Formula  Space group  System  Theory  Remark  Binding energy (positive if they attract) (Fermi level at the conduction band's bottom) [eV]
α-quartz SiO<sub>2</sub>  P3<sub>2</sub>21  C<sub>Si</sub>-Ga<sub>Si</sub>  HSE06  some electrons of C_Si(-2) may be the host's own; the host may rearrange around C_Si(-2)  0.18